Calculated properties

(001)-oriented Sc₂AsS surface in No. 141; r2SCAN (remark: on (001), N next to Sc, H to As and Sc); r2SCAN activation energy for dissociation of adsorbed NH₃ 1.61 eV; r2SCAN activation energy for NH₃ dissociation from the gas phase 0.78 eV; DFT-r2SCAN energy of side-by-side NH₃ dissociation products 0.68 eV; DFT-r2SCAN transition-state energy for bond cleavage in NH₃ 0.78 eV
(111)-oriented YPd₂Si surface in No. 62; PBEsol; specific surface energy 1.61 J/m2